DFT results

compound & space group & system & theory & remark & result \\
\hline
tetragonal Sr$_{2}$Mg$_{2}$SiGe & P4mm, no. 99 & neutral Mg-site vacancy, 24-atom cell & r2SCAN meta-GGA & - & average DOS within approximately ±0.4 eV of the Fermi level 0.325 states/eV per atom \\
S8Ta2VW & Pmm2, no. 25 & - & r²SCAN+D3(BJ)-ATM & - & average DOS within approximately ±0.4 eV of the Fermi level 0.292 states/eV per atom; maximum atom-resolved spin moment 1.303 μ_B \\
monoclinic Rh$_{8}$PbGe$_{5}$Si$_{2}$ & Pm, no. 6 & far pair & LAK & - & average DOS within approximately ±0.4 eV of the Fermi level 0.424 states/eV per atom \\
Zr$_{2}$AlN MAX phase & - & - & vdW-DF-cx & - & average DOS within approximately ±0.4 eV of the Fermi level 0.382 states/eV per atom \\
monoclinic TaCoTe$_{2}$ & P2$_{1}$/c, no. 14 & - & rVV10 & - & average DOS within approximately ±0.4 eV of the Fermi level 0.773 states/eV per atom \\
triclinic Pb$_{2}$ZnSnSe$_{2}$Te$_{2}$ & P$\bar{1}$, no. 2 & - & r2SCAN meta-GGA & - & average DOS within approximately ±0.4 eV of the Fermi level 0.129 states/eV per atom \\
rhombohedral CrV$_{2}$MoO$_{6}$ & R3, no. 146 & - & DFT (PBEsol) & not the ground state & average DOS within approximately ±0.4 eV of the Fermi level 0.504 states/eV per atom; DOS spin polarization near E$_{F}$ 37.62 %; maximum atom-resolved spin moment 2.091 μ_B \\
orthorhombic Y$_{2}$Pt$_{5}$Cu$_{5}$ & Pmmm, no. 47 & neutral Pt-on-Cu antisite (next to 3 Cu and 5 Pt), 24-atom cell & HSE06 hybrid DFT & - & average DOS within approximately ±0.4 eV of the Fermi level 0.292 states/eV per atom \\
Cu3Au-type PdCu$_{3}$ & - & substitutional Sc on the Pd site, 1 in 8 & r2SCAN meta-GGA & - & average DOS within approximately ±0.4 eV of the Fermi level 0.347 states/eV per atom \\
TaW3S6Se2 & Pmm2 & - & HSE06+D3(BJ) & - & average DOS within approximately ±0.4 eV of the Fermi level 0.155 states/eV per atom \\
tetragonal VNb$_{2}$TaC$_{4}$ & P4/mmm, no. 123 & substitutional W on the Nb site, 1 in 8 & HSE06 hybrid DFT & doubtful: the cells may differ in a second way, such as a distortion that only some of them made, so their differences needn't come from the stated change & average DOS within approximately ±0.4 eV of the Fermi level 0.342 states/eV per atom \\
tetragonal MgSc$_{2}$ZrO & P4/mmm, no. 123 & neutral Sc-site vacancy, 40-atom cell & r²SCAN+SOC & - & average DOS within approximately ±0.4 eV of the Fermi level 0.624 states/eV per atom \\
rhombohedral Ta$_{4}$Mo$_{2}$RuCo & R$\bar{3}$m, no. 166 & substitutional Ti on the Mo site, 1 in 8 & HSEsol & - & average DOS within approximately ±0.4 eV of the Fermi level 0.317 states/eV per atom; DOS spin polarization near E$_{F}$ 10.90 %; total spin magnetic moment of the cell 8.464 μ_B; maximum atom-resolved spin moment 1.879 μ_B \\
MgWPd6 & P4/mmm & neutral Mg vacancy, 32-atom cell & DFT (PBEsol) & - & average DOS within approximately ±0.4 eV of the Fermi level 0.519 states/eV per atom \\
Ca2Cu3ZnGa4 & P-4m2 & Al substituting for Ga (site 3 of 3), 1 in 16 & optB88-vdW & - & average DOS within approximately ±0.4 eV of the Fermi level 0.419 states/eV per atom \\
monoclinic PtPdV$_{6}$Ge$_{4}$ & Pm, no. 6 & - & HSE06 hybrid DFT & - & average DOS within approximately ±0.4 eV of the Fermi level 0.435 states/eV per atom \\
orthorhombic MoNi$_{2}$Si$_{3}$ & Pmc2$_{1}$, no. 26 & - & DFT (PBEsol) & - & average DOS within approximately ±0.4 eV of the Fermi level 0.263 states/eV per atom \\
Mg3HfCo8 & P3m1 & - & r2SCAN meta-GGA & - & average DOS within approximately ±0.4 eV of the Fermi level 0.827 states/eV per atom; DOS spin polarization near E$_{F}$ -56.75 %; maximum atom-resolved spin moment 1.723 μ_B \\
rhombohedral Sc$_{2}$GeSe & R$\bar{3}$m, no. 166 & neutral Se-site vacancy, 28-atom cell & HSE06 hybrid DFT & - & average DOS within approximately ±0.4 eV of the Fermi level 0.227 states/eV per atom \\
Bi2IrMg6 & P31m, no. 157 & - & HSE06 hybrid DFT & - & average DOS within approximately ±0.4 eV of the Fermi level 0.277 states/eV per atom \\
Hf2Zr3N5 & I4/mmm & neutral Zr vacancy (site 1 of 2), 50-atom cell & DFT (PBEsol) & - & average DOS within approximately ±0.4 eV of the Fermi level 0.266 states/eV per atom \\
4Hb-TaSe$_{2}$ & P6$_{3}$/mmc, no. 194 & - & r²SCAN+D3(BJ) & - & average DOS within approximately ±0.4 eV of the Fermi level 0.527 states/eV per atom \\
hexagonal TaN & P$\bar{6}$2m, no. 189 & - & TASK & - & average DOS within approximately ±0.4 eV of the Fermi level 0.089 states/eV per atom \\
tetragonal Hf$_{4}$NbC$_{5}$ & I4/m, no. 87 & substitutional W on the Nb site, 1 in 4 & r2SCAN meta-GGA & - & average DOS within approximately ±0.4 eV of the Fermi level 0.217 states/eV per atom \\
MoAl4 & P1 & - & r²SCAN-L & - & average DOS within approximately ±0.4 eV of the Fermi level 0.359 states/eV per atom \\
monoclinic In$_{3}$Ga$_{3}$AsSb$_{5}$ & Cm, no. 8 & neutral In self-interstitial, 36-atom cell & r2SCAN meta-GGA & - & average DOS within approximately ±0.4 eV of the Fermi level 0.123 states/eV per atom \\
tetragonal Co$_{2}$NiAg & I4/mmm, no. 139 & substitutional Al on the Co site, 1 in 18 & DFT (PBEsol) & - & average DOS within approximately ±0.4 eV of the Fermi level 1.249 states/eV per atom; DOS spin polarization near E$_{F}$ -72.15 %; total spin magnetic moment of the cell 33.01 μ_B; maximum atom-resolved spin moment 1.756 μ_B \\
orthorhombic CaTi$_{2}$O$_{4}$ & Cmcm, no. 63 & - & HSE06 hybrid DFT & - & average DOS within approximately ±0.4 eV of the Fermi level 0.059 states/eV per atom \\
orthorhombic CaCo$_{2}$Ga$_{3}$ & Cmcm, no. 63 & substitutional Li on the Ga site (9-fold site), 1 in 12 & r2SCAN meta-GGA & - & average DOS within approximately ±0.4 eV of the Fermi level 0.698 states/eV per atom \\
hexagonal W$_{2}$MoCrN$_{4}$ & P$\bar{6}$m2, no. 187 & neutral W-site vacancy, 32-atom cell & HSE06 hybrid DFT & - & average DOS within approximately ±0.4 eV of the Fermi level 0.403 states/eV per atom \\
fluorite-type PtIn$_{2}$ & - & substitutional Mo on the Pt site, 1 in 8 & r²SCAN+SOC & doubtful & average DOS within approximately ±0.4 eV of the Fermi level 0.419 states/eV per atom \\
tetragonal Ta$_{4}$W$_{3}$ & I4/mmm, no. 139 & - & BEEF-vdW & - & average DOS within approximately ±0.4 eV of the Fermi level 0.850 states/eV per atom \\